Computed values

polar orthorhombic (Pca21) ZrO2 with Sr on 3.12% of the cation sites and compensating vacancies on 1.56% of the O sites, (111) film at -1% biaxial strain, one quasi-random Zr31SrO63 cell
functional: r2SCAN+rVV10
average effective coordination number of Sr: 6.3
mean Sr bond length: 2.437 angstrom
average effective coordination number of Zr: 6.7
mean Zr bond length: 2.137 angstrom
average effective coordination number of O: 3.4
mean O bond length: 2.138 angstrom